DFT results

transition-state theory on r2SCAN+rVV10 run on clean Mo(110), reaction Mo(NtBu)2(NMe2)2 → Mo(NtBu)(NMe2)2* + NtBu* (Mo(NtBu)2(NMe2)2 = bis(tert-butylimido)bis(dimethylamido)molybdenum), in-plane cell area 1.54 nm², pressure of the gas 10 Pa (remark: this method missed its lab check on sticking probabilities) finished: base-10 logarithm of the per-site net rate in s⁻¹ at 150 °C, assuming no competing reactions = 4.2, base-10 logarithm of the per-site net rate in s⁻¹ at 250 °C, assuming no competing reactions = 4.1, base-10 logarithm of the per-site net rate in s⁻¹ at 350 °C, assuming no competing reactions = 4.1, base-10 logarithm of the per-site net rate in s⁻¹ at 450 °C, assuming no competing reactions = 4.0
LC-ωPBE-D3(BJ)/SMD//B3LYP-D4 with no outer waters and a literature proton hydration energy run on [Mn(NH3)(H2O)6]²⁺ = [Mn(NH3)(OH)(H2O)4]⁺ + H2O + H⁺ (aqueous) (remark: the same calculation in ωB97M-V/SMD missed its lab check; the method's mean absolute error on like measurements is 4.1 log units) finished: pKa (25 °C) = 7.0
RPBE run on theta-copper dialuminide, Rh_Cu center (remark: not checked against measurements) finished: lowest principal value of the force dipole tensor (positive when it dilates the crystal) = 1.4 eV, intermediate principal elastic dipole component (sign convention: positive = expansive) = 1.4 eV, largest principal value of the elastic dipole tensor (positive for lattice expansion) = 1.9 eV
HSE06 on r2SCAN geometries run on a-In–Ga–Zn–O with cation ratio In:Ga:Zn = 1:2:1, Zn atom (bonded to 4 O at 1.90 to 2.08 Å), defect-free, melt-quenched sample 4 (remark: such values missed their lab check; a learned potential made the glass) finished: zinc-67 quadrupolar coupling C_Q = -25.3 MHz
DFT-PBEsol run on layered hexagonal (held flat) AlN with Lu on 8.33% of the cation sites, clamped to the wurtzite phase's (0001) plane at -1% biaxial strain, one quasi-random Al44Lu4N48 cell (remark: not checked against measurements) finished: unit-cell dimension a = 3.133 angstrom, unit-cell parameter c = 4.525 angstrom
r2SCAN+rVV10 run on Sc-doped monoclinic Hf0.5Zr0.5O2 (P21/c) with Sc on 6.25% of cation sites and charge-compensating vacancies on 1.56% of O sites, in-plane lattice fixed to the polar phase's (111) plane at +1% biaxial strain, most stable orientation of this phase, one Hf15Zr15Sc2O63 special quasirandom structure finished: average Bader charge per Sc atom = 2.10 e, average Bader charge per Hf atom = 2.71 e, average Bader charge per Zr atom = 2.67 e, average Bader charge per O atom = -1.35 e
B3LYP-D4/C-PCM run on third transition state in the aqueous cleavage of the Ge-O bond of Ge(OH)3-OSiH3 (a cluster model of SiGe's oxide) by H2SO4, 3 further explicit waters, etchant at 1 mol/L, its parts already together, associative path; at this point: H transfer finished: Ge–O_LG distance (LG: leaving group) = 1.995 angstrom, imaginary frequency (absolute value) = 469 cm⁻¹
r2SCAN+rVV10//rev-vdW-DF2 run on adsorbed CH3CCC(CH3)O on Al-terminated RuAl(100) (remark: the same calculation in rev-vdW-DF2 missed its lab check on binding energies) finished: Gibbs free energy change on adsorption (harmonic) at 200 °C and 10 Pa = -1.44 eV, Gibbs free energy change on adsorption (harmonic) at 300 °C and 10 Pa = -1.13 eV, Gibbs free energy change on adsorption (harmonic) at 400 °C and 10 Pa = -0.83 eV
B2GP-PLYP-D3(BJ)//ωB97X-D3(BJ) run on gas-phase dissociation CH2Ph → Ph + CH2, parent molecule: benzyl radical (remark: not checked against measurements; spin-contaminated) finished: bond dissociation energy at 0 K = 5.13 eV
r2SCAN+rVV10 run on BH3 on clean Ge(100)-p(2×2) with buckled dimers, undissociated, 0.78 molecules/nm² (remark: this method missed its lab check; counts from the monomer, though the vapour can be largely dimers) finished: adsorption energy (negative if bound) = -1.49 eV
DFT-r2SCAN run on TaSi2 (space group P6222), Na on Si's site, rich limits set by the pure elements or spontaneous vacancies, ignoring other compounds (remark: not checked against measurements) finished: heat of solution of bulk sodium at the Ta-rich limit = 2.39 eV, heat of solution of bulk sodium at the Si-rich limit = 3.08 eV
DFT-r2SCAN run on zirconium disilicide (space group Cmcm, #63), Zr_i center (remark: a host atom left its site as it relaxed) finished: relaxation volume V_rel calculated with a supercell of 216 lattice sites = 27.8 Å³, shortest defect–Si distance = 2.68 angstrom, Bader charge of the Zr defect atom = 0.94 e
r2SCAN ΔSCF on r2SCAN+rVV10 geometries run on pristine α-Al2O3(0001), Si atom (in C4H12NSi; bonded to 2 C and N, and to O of the surface) of reacted SiMe2(NMe2)2 (split into C4H12NSi (on Al and O) and C2H6N (on Al)), at a coverage of 0.73/nm² (remark: not checked against measurements; other products may be lower) finished: ΔBE(Si 2p3/2) relative to Si bound to 2 N and 2 C in BDMADMS vapor = 0.74 eV, initial-state part of the Si 2p3/2 shift (relative to Si bonded to 2 N and 2 C in gaseous SiMe2(NMe2)2) = 1.58 eV, final-state (screening) part of the Si 2p3/2 shift (relative to Si bonded to 2 N and 2 C in gaseous SiMe2(NMe2)2) = -0.84 eV
DFT-PBEsol run on La- and Ta-codoped o-HfO2 (Pca2₁), La at 6.25% and Ta at 6.25% of the cation sublattice, zero external stress, random alloy modelled by one Hf28La2Ta2O64 SQS finished: mean static dielectric constant at fixed strain = 24.2, long-axis (a) static dielectric constant, strain-clamped = 21.5, static relative permittivity ε_r along the b axis at constant strain = 27.0, static dielectric constant along the polar c axis at fixed strain = 24.2
PBEsol on HSE06 geometries run on diamond cubic silicon (space group Fd-3m, #227), Ta_i center, charge +1, spin 1, about C3v symmetry, nucleus: Si with 4 Si at 2.35 to 2.44 Å and 1 Ta at 2.75 Å, 2.75 Å from the atom with the most spin, mean of 3 alike (remark: the ground state is unsure; sensitive to the k-mesh) finished: atomic spin population (Voronoi partitioning) = 0.094 electrons
optB88-vdW//rev-vdW-DF2 run on reaction Ir(acac)* → Ir(CH3C(O)CHC(CH2)O)* + H* on Si-terminated IrSi(011) (axes b < a < c), acac: acetylacetonate (remark: this method puts whole depositions too far uphill) finished: Δ_rE for separately adsorbed species = 0.12 eV
RPBE run on O at the Ir(111)/α-Al2O3(0001) coincidence interface with Al-terminated α-Al2O3, solute coverage 1 atom per 0.77 nm², 3:1 coincidence cell, 30° rotation, Al2O3 strained -1.1% and -1.1% (remark: the same calculation in r2SCAN missed its lab check; an idealized interface, with no sites tried inside the Al2O3; the cell's two interfaces act on each other across the thin layer) finished: Rice-Wang strengthening energy per solute atom (positive = strengthening, negative = embrittling), solute remaining on the Al2O3 surface = 0.55 eV
r2SCAN+rVV10 run on SiMe3(OMe) adsorbed on amorphous SiO2 with 2.1 OSiMe3 and 2.1 OH per nm², undissociated, 0.69 molecules/nm² (remark: one small patch, and a learned potential made the glass) finished: shortest donor-H-to-acceptor distance in O-H···O hydrogen bonds from the surface = 1.64 angstrom, largest-magnitude change in Si-O bond length on adsorption (signed) = 0.025 angstrom, largest-magnitude change in Si-C bond length on adsorption (signed) = -0.014 angstrom, largest-magnitude change in C-O bond length on adsorption (signed) = 0.010 angstrom
PBE0-D3(BJ) run on gas-phase reaction Cd(OH)2 → Cd(OH) + OH finished: Cd-O bond distance to the departing ligand in the reactant complex = 1.958 angstrom, total bond order to the leaving ligand (Wiberg-Mayer analysis) = 0.52, reciprocal of the compliance constant of the bond that breaks = 301 N/m, Bader charge of the leaving ligand in the reactant = -0.58 e, non-ZPE-corrected dissociation energy to fragments in their unrelaxed geometries = 342 kJ/mol
ωB97M-V//ωB97X-D3(BJ) run on gaseous V(OiPr), name: isopropoxovanadium finished: GS spin multiplicity = 5
r2SCAN+rVV10 run on one nickel atom on free-standing graphene with a six-atom hole (one ring) whose 6 rim atoms each carry one fluorine atom (remark: this method missed its lab check) finished: E_TS (through-sheet penetration, free atom = 0) = -0.59 eV, energy at the through-sheet saddle point with respect to bulk nickel = 4.26 eV, saddle-point energy for permeation through the sheet, relative to an adatom on the pristine sheet = 0.60 eV
r2SCAN-D4//ωB97X-D3(BJ) run on gaseous TiCl2I, name: dichloroiodotitanium (remark: not checked against measurements; probably a little low, as the bonds to iodine come out too short) finished: vertical electron affinity (VEA) = 1.69 eV, vertical electron detachment energy of the anion = 2.38 eV
DD-r2SCAN run on monoclinic HfO2 (space group P21/c), N on O's site, on the O site with 3 Hf neighbours at a mean 2.08 Å, net spin 1 μB at charge +4 and 0 μB at charge +3, in a metastable form at charge +4 (remark: it has rearranged away from the named sites; one charge is never the lowest (negative U); such barriers missed their lab check, and real ones can be far lower) finished: activation barrier for capture of an electron at charge +4, Marcus model = 2.14 eV
B3LYP-D4/C-PCM run on the third transition state in the aqueous cleavage of the Si-O bond of Si(OSiH3)(OH)F-OSiH3 (a cluster model of SiO2) by H3PO4, 3 further explicit waters, etchant at 1 mol/L, associative path; at this point: Si-O breaks finished: Si–O_LG distance (LG: leaving group) = 2.284 angstrom, imaginary frequency (absolute value) = 127 cm⁻¹
DFT-r2SCAN run on m-zirconia, Va_Zr center, μ_tot(q = -2) = 0 μB, μ_tot(q = -3) = 1 μB, q = -2 in a metastable atomic configuration (remark: one charge is never the lowest (negative U); one vibration describes it poorly; such values missed their lab check) finished: energy of the effective phonon mode at charge -2, 1D configuration coordinate for the -2/-3 transition = 46 meV, energy of the effective phonon mode at charge -3, 1D configuration coordinate for the -2/-3 transition = 30 meV
PBEsol ΔSCF on r2SCAN+rVV10 geometries run on clean (110) surface of NiAl, surface Al atom (bonded to 6 Ni and 3 Al, and to F of the adsorbate; 0.2 Å above the adsorbate-free surface's top heavy atom; one of 4 alike) beside intact adsorbed MoF6, at a coverage of 1.08/nm² (remark: its lab check passed, but had no case like this; partly dissociated, with a bond stretched by over 18%) finished: E_B(Al 2p3/2) − E_B(substrate Al 2p3/2) = 0.41 eV
r2SCAN+rVV10//rev-vdW-DF2 run on adsorbed CCHCHCHC(C)CHC on Ru(10-11) (remark: the same calculation in rev-vdW-DF2 missed its lab check) finished: energy of formation from CH4(g) and H2(g) = 7.41 eV
ωB97M-V/SMD//B3LYP-D4 run on oxidation of the SiGe model compound GeH(SiH3)(OH)–H at the Ge–H bond with HO2⁻ in aqueous solution, explicit solvation by 3 further H2O, 1 mol/L etchant, a pathway other than the lowest identified, oxidation proceeding in one step (remark: this method missed its lab check; probably too high, as this functional overestimates saddles with a long O-O bond; ωB97M-V's barriers for Ge and SiGe are far above those from measured etch rates) finished: Gibbs free energy barrier at 25 °C (largest rise from the reactants or any preceding minimum) = 132.0 kJ/mol
transition-state theory on optB88-vdW//r2SCAN+rVV10 run on bare Cu(111), reaction RuO4 → RuO3* + O* at a full inhibitor layer of acetylacetone (enol) (bound by Hacac → C5H7O2* + ½ H2; 2.7 per nm²), less one molecule per cell,, 1.48 nm² cell, gas at 10 Pa (remark: not checked against measurements; the product can fall back, so it assumes a further step that takes 1 s; with estimated vibrations) finished: base-10 logarithm of the per-site net rate in s⁻¹ at 150 °C, assuming no competing reactions = -7.2, base-10 logarithm of the per-site net rate in s⁻¹ at 250 °C, assuming no competing reactions = -5.7, base-10 logarithm of the per-site net rate in s⁻¹ at 350 °C, assuming no competing reactions = -4.7
PBEsol ΔSCF on HSE06+D3(BJ) geometries run on monolayer MoS2 capped with amorphous HfO2, Mo atom (bonded to 6 S at 2.39 to 2.40 Å; 3.1 Å into the monolayer MoS2 from the interface) in a stack (remark: atoms' shifts narrowly missed their lab check; one small model of the interface) finished: core-level Mo 3d binding-energy shift (relative to the mean line inside the monolayer MoS2) = 0.00 eV, initial-state part of the Mo 3d shift (relative to the mean line inside the monolayer MoS2) = 0.00 eV, final-state (screening) part of the Mo 3d shift (relative to the mean line inside the monolayer MoS2) = 0.00 eV
scalar-relativistic MP2 run on Mg + Br system (two neutral atoms in free space), collision: head-on, energy: CM frame, electronic state: lowest found (remark: not checked against measurements) finished: internuclear separation at closest approach for E = 1 eV = 1.753 angstrom, internuclear separation at closest approach for E = 3 eV = 1.670 angstrom, internuclear separation at closest approach for E = 10 eV = 1.493 angstrom, internuclear separation at closest approach for E = 30 eV = 1.246 angstrom, internuclear separation at closest approach for E = 100 eV = 0.930 angstrom, internuclear separation at closest approach for E = 1000 eV = 0.4749 angstrom
rev-vdW-DF2 run on O3(ads) on clean Rh(111), coverage 1.01 per nm², reacted: split into O (on Rh) and O2 (on Rh), 1 O-O bond opened (remark: the same calculation in r2SCAN+rVV10 missed its lab check; other products may be lower) finished: E_ads for reactive adsorption from the gas phase (negative if exothermic) = -5.18 eV